At the r2SCAN level, an O atom (bonded to 3 In; 2.36 Å from the defect) at interstitial H (charge -1; as H on metal; nearest metals In at 1.9 Å, In at 2.0 Å, In at 2.3 Å, Ga at 3.2 Å and In at 3.3 Å) in amorphous In-Ga-O with In:Ga = 2:1 (remark: not checked against measurements; a learned potential made the glass; usually not the lowest form at this charge; without the cell's charged background, about 0.2 eV higher per unit of positive charge; with the core hole its sign may differ) shows an initial-state oxygen 1s core-electron binding energy minus its mean value in the film without defects of -0.68 eV and an initial-state O 1s core-level binding energy shift relative to the same atom in the defect-free structure of -0.23 eV.